DFT results

formula; functional; result
Cmcm CaSO4(001) on Fd-3m Si(111); r2SCAN+rVV10; shortest interfacial contact distance 1.86 Å
fcc Ac(111) on rhombohedral RbLuSe2(0001); r2SCAN+rVV10; "shortest interfacial contact distance 4.40 Å; interface dipole Δ 1.49 eV"
C15 YPt2(100) on monoclinic Y2MoO6(010), lattice match 3; r2SCAN+rVV10; "shortest interfacial contact distance 2.14 Å; interface dipole Δ -0.389 eV"
Cmcm V2B3(010) on I4/mcm Ba3TiS5(001); r2SCAN+rVV10; "shortest interfacial contact distance 2.41 Å; interface dipole Δ 0.492 eV"
α-MoGe2(100) on tetragonal BPO4(100); r2SCAN+rVV10; "shortest interfacial contact distance 2.89 Å; interface dipole Δ 0.169 eV"
β-W(100) on tetragonal Ca2ZnN2(001); r2SCAN+rVV10; "shortest interfacial contact distance 1.92 Å; interface dipole Δ 3.70 eV"
fcc Cu(110) on chalcopyrite AgGaTe2(110); r2SCAN+rVV10; "shortest interfacial contact distance 2.44 Å; interface dipole Δ 0.000306 eV"
cubic CdS(100) on cubic GaAs(100), lattice match 2; r2SCAN+rVV10; shortest interfacial contact distance 2.40 Å
cubic ZnSe(110) on hexagonal LiO(10-12), lattice match 3; r2SCAN+rVV10; shortest interfacial contact distance 1.96 Å
tetragonal Ta5Si3(211) on rhombohedral MgB9N(10-11); r2SCAN+rVV10; "shortest interfacial contact distance 2.01 Å; interface dipole Δ 0.199 eV"
tetragonal FePt(100) on hexagonal WC(10-10), lattice match 2; r2SCAN+rVV10; shortest interfacial contact distance 1.92 Å
I4/mcm BaTe2(112) on Fd-3m Si(111); r2SCAN+rVV10; shortest interfacial contact distance 2.60 Å
cubic Ir(110) on cubic Dy2O3(110); r2SCAN+rVV10; "shortest interfacial contact distance 2.03 Å; interface dipole Δ 2.76 eV"
β-W(100) on cubic ScN(100); r2SCAN+rVV10; "shortest interfacial contact distance 2.07 Å; interface dipole Δ 1.89 eV"
orthorhombic Zn2SnO4(001) [spinel (100)] on orthorhombic KAs(010); r2SCAN+rVV10; shortest interfacial contact distance 2.49 Å
B2 TbMg(110) on cubic PbSe(110); r2SCAN+rVV10; "shortest interfacial contact distance 2.58 Å; interface dipole Δ -0.434 eV"